Simulation summary

formula & space group & case & method & ΔE vs. the undeformed cell [meV/atom] & ⟨σ$_∥$⟩ (tension positive) [GPa] \\
\hline
Be$_5$Pt & No. 216 & -2.4% equibiaxial strain in (001) & MS2 & 15.69 & -12.04 \\
chalcopyrite copper aluminum sulfide & - & -1.5% equibiaxial strain in (110) & PBEsol & 4.049 & -2.406 \\
wurtzite cadmium selenide & No. 186 & -0.5% equibiaxial strain in (0001) & Stillinger-Weber (force field) & 0.502 & -0.579 \\
Pb$_2$SSe$_2$Sn & No. 164 & +1% equibiaxial strain in (10$\bar{1}$0) & r2SCAN & 1.524 & 0.871 \\